DFT results

According to r²SCAN+rVV10, LaSe(100) (Fm-3m)/Ba2ZnN2(001) (I4/mmm) (remark: this method failed a lab check: work of separation) has a separation work of 1.80 J/m². According to r²SCAN+rVV10, Ibam V6Si5(110) on Fm-3m TaN(100) has a separation work of 2.87 J/m², a shortest interfacial contact distance of 2.01 Å and a Φ(V6Si5) − Φ(TaN) of 1.79 eV. At the r²SCAN+rVV10 level, In(101) (I4/mmm)/WC(11-20) (P-6m2) shows a separation work of 2.46 J/m², a shortest interfacial contact distance of 2.31 Å and a Φ(In) − Φ(WC) of -0.866 eV. According to r²SCAN+rVV10, ZrO2(100) (P42/nmc)/ScAuSn(110) (F-43m) has a separation work of 1.87 J/m², a shortest interfacial contact distance of 2.09 Å and an interfacial dipole of -2.11 eV. According to r²SCAN+rVV10, Ca3Ti2O7(100) (Cmc21)/SmSI(0001) (R-3m) has a separation work of 0.269 J/m², a shortest interfacial contact distance of 3.30 Å and an interfacial dipole of -0.00371 eV. At the r²SCAN+rVV10 level, BaZrO3(100) (Pm-3m)/HfO2(111) (Fm-3m) shows a separation work of 1.65 J/m², a shortest interfacial contact distance of 2.00 Å and an interfacial dipole of -1.37 eV. At the r²SCAN+rVV10 level, ZrN(100) (Fm-3m)/AlGaN2(110) (Pmc21) [wurtzite (10-10)], lattice match 2 (remark: this method failed a lab check: work of separation) shows a separation work of 1.79 J/m². According to r²SCAN+rVV10, Cs2O(10-14) (R-3m)/Ga2AsP(112) (P-4m2) [zincblende (110)] has a separation work of 0.625 J/m², a shortest interfacial contact distance of 1.78 Å and an interfacial dipole of -2.36 eV. According to r²SCAN+rVV10, Pb(111) on TiAl-ended Ti3AlN(111) (antiperovskite structure) has an ideal work of separation (W_sep) of 2.14 J/m², an effective work of adhesion min(W_sep, 2γ_metal) of 0.931 J/m², a contact angle (CA) of 0 ° and an interlayer distance at the interface of 2.37 Å. According to r²SCAN+rVV10, Pm-3m MgAu(111) on R3m ZrCl2(0001) (remark: this method failed a lab check: work of separation) has a separation work of 0.349 J/m². According to r²SCAN+rVV10, CdTe(110) (F-43m)/GaP(110) (F-43m) has a separation work of 0.561 J/m², a shortest interfacial contact distance of 2.48 Å and an interfacial dipole of -0.517 eV. At the r²SCAN+rVV10 level, ZrSi2(021) (Cmcm)/HfSi2(021) (Cmcm) shows a separation work of 3.40 J/m², a shortest interfacial contact distance of 2.39 Å and a Φ(ZrSi2) − Φ(HfSi2) of -0.0294 eV.